[LAK ΔSCF on r²SCAN geometries] a-In–Ga–Zn–O with cation ratio In:Ga:Zn = 4:2:3, O atom (neighbours Zn at 1.93 Å (which has 4 O), Zn at 1.99 Å (4 O), Zn at 2.00 Å (4 O), In at 2.14 Å (5 O); 2.71 Å from the defect) at interstitial H (charge -1; as H on metal; nearest metals Zn at 1.8 Å, In at 1.9 Å, Zn at 3.0 Å, Zn at 3.1 Å and In at 3.2 Å) (remark: not checked against measurements; a learned potential made the glass; usually not the lowest form at this charge; without the cell's charged background, about 0.2 eV higher per unit of positive charge): O 1s core-level binding energy shift relative to the O average in the defect-free film = -0.06 eV
[LC-ωPBE-D3(BJ)/SMD//B3LYP-D4] breaking of the Ge-Si bond in a cluster model of SiGe, Ge(SiH3)2F-SiH3, on reaction with F⁻ in the aqueous phase, reactants plus 3 explicit H2O, etchant conc. 1 M, direct non-adduct route (remark: this method missed its lab check): ΔGRC relative to isolated reactants (T = 25 °C) = 26.6 kJ/mol, Gibbs energy of the transition state relative to the separated reactants (Ge-F forms, Ge-O forms, Ge-Si breaks and H transfer, 25 °C) = 163.1 kJ/mol, Gibbs free energy of the product complex relative to the separated reactants at 25 °C = 16.4 kJ/mol